DFT results

amorphous-phase InGaZnO4, In atom (with a share of the trapped electrons; neighbours O at 2.13, 2.15, 2.17 and 2.22 Å; nearest metal Ga at 2.74 Å; 5.53 Å from the defect) at interstitial H (charge -1; as a hydroxyl; nearest metals Ga at 2.5 Å, Ga at 2.7 Å, In at 2.7 Å, Zn at 2.7 Å and Ga at 2.8 Å) by HSE06 on r2SCAN geometries (remark: such values missed their lab check, which had only other elements; a learned potential made the glass; it may ionize in a larger cell; metals trap two of the electrons, and in HSE06 such forms are almost never as stable as charge +1; includes a lasting rearrangement of the glass) -> ¹¹⁵In quadrupole coupling C_Q (eQV_zz/h) 313 MHz, asymmetry parameter η of the electric field gradient tensor 0.23